DFT results

- orthorhombic CoMn$_5$ (space group Cmmm, no. 65): MEAM (force field) (remark: without LO-TO splitting) highest Γ-point phonon frequency 212 cm⁻¹
- orthorhombic Ru$_2$RhSc$_3$Ge$_3$ (space group Amm2, no. 38): SevenNet-l3i5 (machine-learned potential) (remark: without LO-TO splitting) highest Γ-point phonon frequency 270 cm⁻¹
- tetragonal CrNa$_3$O$_4$ (space group I-42m, no. 121): CHGNet 0.3.0 (machine-learned potential) (remark: without LO-TO splitting) highest Γ-point phonon frequency 624 cm⁻¹
- tetragonal AlGaNi$_2$Sr (space group I-4m2, no. 119): PBEsol (remark: without LO-TO splitting) highest Γ-point phonon frequency 274 cm⁻¹
- C10H6S2 (space group P-1): r²SCAN+D3(BJ) (remark: without LO-TO splitting) highest Γ-point phonon frequency 3247 cm⁻¹
- Rb2LiI3Br6 (space group C2/m): PET-OMAD-S (machine-learned potential) (remark: without LO-TO splitting) highest Γ-point phonon frequency 423 cm⁻¹
- orthorhombic Ag$_3$PtNb$_2$ (space group Pmm2, no. 25): PET-OMat-S (machine-learned potential) (remark: without LO-TO splitting) highest Γ-point phonon frequency 209 cm⁻¹
- orthorhombic Al$_3$Ti$_5$ (space group Cmmm, no. 65): PBEsol (remark: without LO-TO splitting) highest Γ-point phonon frequency 320 cm⁻¹
- YIr3Si2 (space group P6/mmm): HSE06 (remark: without LO-TO splitting) highest Γ-point phonon frequency 467 cm⁻¹
- trigonal TiAu$_2$F$_6$ (space group P-31m, no. 162): PET-MAD-S 1.6+D3(BJ) (machine-learned potential) (remark: without LO-TO splitting) highest Γ-point phonon frequency 619 cm⁻¹
- tetragonal Pd$_2$Co$_2$GeSi (space group P4mm, no. 99): r2SCAN (remark: doubtful; without LO-TO splitting) highest Γ-point phonon frequency 420 cm⁻¹
- orthorhombic AlLa$_2$Si (space group Amm2, no. 38): PET-OMat-S (machine-learned potential) (remark: without LO-TO splitting) highest Γ-point phonon frequency 323 cm⁻¹
- COTe (space group R3m), at 1 GPa: optB88-vdW (remark: without LO-TO splitting) highest Γ-point phonon frequency 1864 cm⁻¹
- triclinic C$_6$H$_6$Br$_2$N$_2$O (space group P-1, no. 2): rVV10 (remark: without LO-TO splitting) highest Γ-point phonon frequency 3450 cm⁻¹
- beta-KrF$_2$, at 2 GPa: r²SCAN+D3(BJ) (remark: without LO-TO splitting) highest Γ-point phonon frequency 530 cm⁻¹
- orthorhombic ZrHfPb$_2$F$_{12}$ (space group C222, no. 21): PET-MAD-S 1.6 (machine-learned potential) (remark: without LO-TO splitting) highest Γ-point phonon frequency 565 cm⁻¹
- tetragonal GaKSe$_2$ (space group I-42d, no. 122): PBEsol (remark: without LO-TO splitting) highest Γ-point phonon frequency 260 cm⁻¹
- cubic PdPtFe$_6$ (space group Fm-3m, no. 225): MACE-MPA-0 (machine-learned potential) (remark: without LO-TO splitting) highest Γ-point phonon frequency 227 cm⁻¹